First-principles data

gaseous Sc(SH), name: (sulfanyl)scandium | binary-encounter-Bethe (BEB) theory on G0W0 levels//ωB97X-D3(BJ) (remark: not checked against measurements; a ground state's spin is unsure; spin-contaminated) | σ_ion (total, electron impact, 50 eV): 10.1 Å² | σ_ion (total, electron impact, 70 eV): 9.89 Å² | σ_ion (total, electron impact, 100 eV): 9.12 Å² | σ_ion (total, electron impact, 200 eV): 6.76 Å² | σ_ion (total, electron impact, 500 eV): 3.79 Å² | σ_ion (total, electron impact, 1000 eV): 2.26 Å²